Calculated properties

According to r2SCAN, CeCr2Al20 in Fd-3m has a one-dimensional rms displacement of Ce atoms at 298 K of 0.070 Å, a one-dimensional rms displacement of Cr atoms at 298 K of 0.066 Å and a one-dimensional rms displacement of Al atoms at 298 K of 0.089 Å. At the r2SCAN level, CuAlSeS in I212121 shows a one-dimensional rms displacement of Cu atoms at 298 K of 0.126 Å, a one-dimensional rms displacement of Al atoms at 298 K of 0.092 Å, a one-dimensional rms displacement of Se atoms at 298 K of 0.092 Å and a one-dimensional rms displacement of S atoms at 298 K of 0.091 Å.